{"compound": "CdF6Tl2Zn", "space_group": "No. 123", "system": "biaxially strained by +1.2% in the (001) plane", "method": "SevenNet-0 (machine-learned potential)", "strain energy E_s [meV/atom]": 1.512, "half-trace of the in-plane stress tensor (compression negative) [GPa]": 1.190}
{"compound": "CaSn2", "space_group": "No. 164", "system": "uniaxially strained by +3% along [11-20]", "method": "LAK", "strain energy E_s [meV/atom]": 2.337, "uniaxial stress (+ tensile, − compressive) [GPa]": 0.968}
{"compound": "L10 AuCu", "system": "uniaxially strained by +2% along [100]", "method": "PET-OMAD-S (machine-learned potential)", "strain energy E_s [meV/atom]": 1.166, "uniaxial stress (+ tensile, − compressive) [GPa]": 1.164}
{"compound": "c-AsB", "system": "+2% [001] uniaxial strain, lateral dimensions fixed", "method": "GFN1-xTB (tight binding)", "strain energy E_s [meV/atom]": 4.657, "uniaxial stress (+ tensile, − compressive) [GPa]": 5.620}
{"compound": "Mo2Si3Ti", "space_group": "No. 38", "system": "uniaxially strained by +0.75% along [010]", "method": "MACE-MPA-0 (machine-learned potential)", "strain energy E_s [meV/atom]": 0.972, "uniaxial stress (+ tensile, − compressive) [GPa]": 2.931}
{"compound": "MgO6V2", "space_group": "No. 12", "system": "biaxially strained by -0.8% in the (001) plane", "method": "PBEsol", "remark": "doubtful: this method may have relaxed the cell to another structure than the given one", "strain energy E_s [meV/atom]": 0.252, "half-trace of the in-plane stress tensor (compression negative) [GPa]": -0.379}
{"compound": "chalcopyrite GeP2Zn", "space_group": "No. 122", "system": "applied [100]–[001] shear of +1.12%", "method": "PBEsol", "strain energy E_s [meV/atom]": 0.509, "stress in shear [GPa]": 0.740}
{"compound": "BiO3Sb", "space_group": "No. 33", "system": "uniaxially strained by -3% along [100]", "method": "r²SCAN", "strain energy E_s [meV/atom]": 3.459, "uniaxial stress (+ tensile, − compressive) [GPa]": -1.989}
{"compound": "Ag2Br6PbSn", "space_group": "No. 8", "system": "(001)-plane biaxial strain: +2%, cell clamped out of plane", "method": "r²SCAN", "strain energy E_s [meV/atom]": 2.430, "half-trace of the in-plane stress tensor (compression negative) [GPa]": 0.476}
{"compound": "As3B7P2Sb2", "space_group": "No. 160", "system": "biaxially strained by +2.4% in the (11-20) plane", "method": "GFN1-xTB (tight binding)", "strain energy E_s [meV/atom]": 16.63, "half-trace of the in-plane stress tensor (compression negative) [GPa]": 7.775}
{"compound": "As3Au4PSr4", "space_group": "No. 44", "system": "(001)-plane biaxial strain: -1.5%, cell clamped out of plane", "method": "PBEsol", "strain energy E_s [meV/atom]": 3.291, "half-trace of the in-plane stress tensor (compression negative) [GPa]": -1.468}
{"compound": "Hf2Ge", "space_group": "I4/mcm", "system": "+1.5% uniaxial strain along [100]", "method": "rev-vdW-DF2", "strain energy E_s [meV/atom]": 2.832, "uniaxial stress (+ tensile, − compressive) [GPa]": 3.147}
{"compound": "AlAs2Ga3P2", "space_group": "No. 42", "system": "applied [010]–[001] shear of +1.8%", "method": "PBEsol", "strain energy E_s [meV/atom]": 1.272, "stress in shear [GPa]": 1.058}
{"compound": "alpha-Ti", "space_group": "P63/mmc", "system": "+2% uniaxial strain along [0001]", "method": "PET-MAD-S 1.6 (machine-learned potential)", "strain energy E_s [meV/atom]": 3.345, "uniaxial stress (+ tensile, − compressive) [GPa]": 3.014}
{"compound": "Al5As2P3", "space_group": "No. 160", "system": "biaxially strained by +0.75% in the (0001) plane", "method": "PBEsol", "strain energy E_s [meV/atom]": 1.298, "half-trace of the in-plane stress tensor (compression negative) [GPa]": 1.285}
{"compound": "Ag2CdGeSe3Te", "space_group": "Cm", "system": "+0.8% biaxial strain in the (010) plane", "method": "r²SCAN", "strain energy E_s [meV/atom]": 0.818, "half-trace of the in-plane stress tensor (compression negative) [GPa]": 0.589}